DFT results

[PBEsol] LiAsSe2(110) surface (space group C2/m), 5.4-Å-thick slab: average nearest-neighbor distance = 2.446 Å, geometric slab thickness excluding atomic radii = 3.076 Å, shortest interatomic contact = 2.348 Å
[PBEsol] NbTaC2(11-20) surface (space group P-6m2), 7.6-Å-thick slab: average nearest-neighbor distance = 2.129 Å, geometric slab thickness excluding atomic radii = 5.938 Å, shortest interatomic contact = 2.025 Å
[PBE] Mg2SrBa, (010) surface slab, thickness: approx. 8 Å, indexing: ordered cell, substitution: La for outermost Ba: average nearest-neighbor distance = 3.346 Å, distance between the outermost atomic planes = 6.224 Å, nearest-neighbor distance between a substituted site and the rest of the film = 3.228 Å
[PBEsol] Ba2CaMoO6 (space group Fm-3m), (110) surface, 8.9 Å film: average nearest-neighbor distance = 2.109 Å, geometric slab thickness excluding atomic radii = 8.424 Å, shortest interatomic contact = 1.776 Å